Calculated properties

compound, symmetry, functional, remark, result
BaYAgS3, Cmcm, r2SCAN with spin–orbit coupling, -, "undoped Seebeck coefficient (a, 900 K) -502 μV/K; undoped Seebeck coefficient (b, 900 K) -388 μV/K"
Sb2Se2S, R-3m, HSE06 with spin–orbit coupling, -, "undoped Seebeck coefficient (c, 300 K) 59 μV/K"
Bi2Te3-type In2Te3, -, HSE06 with spin–orbit coupling, -, "undoped Seebeck coefficient (a, 600 K) -8 μV/K; undoped Seebeck coefficient (c, 300 K) 18 μV/K"
B1 LuN, -, HSE06 with spin–orbit coupling, -, undoped Seebeck coefficient (600 K) -321 μV/K; undoped Seebeck coefficient (900 K) -228 μV/K
Nb4AlC3, P63/mmc, r2SCAN with spin–orbit coupling, "The undoped crystal's own electrons and holes change the coefficient by 10 μV/K or more up to 10²¹ per cm³ at 300 K, up to 10²¹ at 600 K and up to 10²¹ at 900 K, and the second set's often at heavier doping and lower temperature too. Those values, of which some even have their sign reversed, hang on the overlap, and on giving electrons and holes the same relaxation time. r2SCAN can close a real gap. HSE06 gives these bands no gap", "undoped Seebeck coefficient (c, 300 K) -22 μV/K; undoped Seebeck coefficient (c, 600 K) -39 μV/K; undoped Seebeck coefficient (c, 900 K) -53 μV/K"
stibnite Sb2S3, Pnma, r2SCAN with spin–orbit coupling, -, undoped Seebeck coefficient (600 K) -595 μV/K
PdCu3N, Pm-3m, HSE06 with spin–orbit coupling, -, undoped Seebeck coefficient (300 K) 31 μV/K; undoped Seebeck coefficient (600 K) 4 μV/K; undoped Seebeck coefficient (900 K) -18 μV/K
Ba4Bi3SbO12, C2/m, HSE06 with spin–orbit coupling, -, undoped Seebeck coefficient (600 K) -125 μV/K
2H-MoSeS, P63mc, HSE06 with spin–orbit coupling, -, "undoped Seebeck coefficient (a, 600 K) -132 μV/K; undoped Seebeck coefficient (c, 900 K) -164 μV/K"
HfZr2Se6, P-3m1, r2SCAN with spin–orbit coupling, "The undoped crystal's own electrons and holes change the coefficient by 10 μV/K or more up to 10¹⁸ per cm³ at 600 K and up to 10¹⁹ at 900 K, and the second set's often at heavier doping and lower temperature too. Those values hang on the gap, and on giving electrons and holes the same relaxation time. r2SCAN usually makes a gap too narrow. HSE06 gives these bands a gap of 0.82 eV", "undoped Seebeck coefficient (c, 300 K) 824 μV/K; undoped Seebeck coefficient (c, 600 K) 523 μV/K; undoped Seebeck coefficient (c, 900 K) 404 μV/K"
Sr3SnSe4, P4/mmm, r2SCAN with spin–orbit coupling, "The undoped crystal's own electrons and holes change the coefficient by 10 μV/K or more up to 10¹⁸ per cm³ at 900 K, and the second set's often at heavier doping and lower temperature too. Those values hang on the gap, and on giving electrons and holes the same relaxation time. r2SCAN usually makes a gap too narrow. HSE06 gives these bands a gap of 0.96 eV", "undoped Seebeck coefficient (c, 900 K) 12 μV/K"
PbBi4Te7, P-3m1, HSE06 with spin–orbit coupling, -, undoped Seebeck coefficient (300 K) 8 μV/K; undoped Seebeck coefficient (600 K) 14 μV/K
CsCuZrSe3, Cmcm, HSE06 with spin–orbit coupling, -, "undoped Seebeck coefficient (a, 600 K) -55 μV/K; undoped Seebeck coefficient (a, 900 K) -81 μV/K"
Y3ScS6, P21/m, r2SCAN with spin–orbit coupling, -, undoped Seebeck coefficient (600 K) 55 μV/K; undoped Seebeck coefficient (900 K) -14 μV/K
BaHgS2, Pmc21, HSE06 with spin–orbit coupling, -, "undoped Seebeck coefficient (a, 900 K) -834 μV/K; undoped Seebeck coefficient (b, 900 K) -916 μV/K; undoped Seebeck coefficient (c, 900 K) -520 μV/K"
CuIn2PSe2, I-4m2, HSE06 with spin–orbit coupling, -, "undoped Seebeck coefficient (a, 600 K) -478 μV/K; undoped Seebeck coefficient (a, 900 K) -306 μV/K; undoped Seebeck coefficient (c, 600 K) -512 μV/K; undoped Seebeck coefficient (c, 900 K) -344 μV/K"
ScSb3S6, P21/m, HSE06 with spin–orbit coupling, -, undoped Seebeck coefficient (600 K) -294 μV/K
gamma-In2Se3, P61, HSE06 with spin–orbit coupling, -, "undoped Seebeck coefficient (a, 900 K) -940 μV/K; undoped Seebeck coefficient (c, 900 K) -965 μV/K"
NbNiTe5, Cmcm, HSE06 with spin–orbit coupling, -, undoped Seebeck coefficient (300 K) 0 μV/K; undoped Seebeck coefficient (600 K) 0 μV/K; undoped Seebeck coefficient (900 K) -2 μV/K
K2Mg5Sn3, I4/mmm, HSE06 with spin–orbit coupling, -, "undoped Seebeck coefficient (c, 900 K) 3 μV/K"
GaAl4Sb5, Imm2, r2SCAN with spin–orbit coupling, "The undoped crystal's own electrons and holes change the coefficient by 10 μV/K or more up to 10¹⁸ per cm³ at 900 K, and the second set's often at heavier doping and lower temperature too. Those values hang on the gap, and on giving electrons and holes the same relaxation time. r2SCAN usually makes a gap too narrow. HSE06 gives these bands a gap of 1.38 eV", "undoped Seebeck coefficient (b, 900 K) 39 μV/K"
Nd2Ti2O5S2, I4/mmm, r2SCAN with spin–orbit coupling, "The undoped crystal's own electrons and holes change the coefficient by 10 μV/K or more up to 10¹⁸ per cm³ at 900 K, and the second set's often at heavier doping and lower temperature too. Those values hang on the gap, and on giving electrons and holes the same relaxation time. r2SCAN usually makes a gap too narrow. In the DFT code and without spin-orbit coupling, HSE06 gives these bands a gap of 2.03 eV", undoped Seebeck coefficient (600 K) 15 μV/K
SrAl2Sb2, R-3m, HSE06 with spin–orbit coupling, -, undoped Seebeck coefficient (600 K) -12 μV/K
PtSi3P2, P1, HSE06 with spin–orbit coupling, -, "undoped Seebeck coefficient (second, 600 K) 109 μV/K; undoped Seebeck coefficient (second, 900 K) 129 μV/K; undoped Seebeck coefficient (third, 600 K) 238 μV/K; undoped Seebeck coefficient (third, 900 K) -123 μV/K"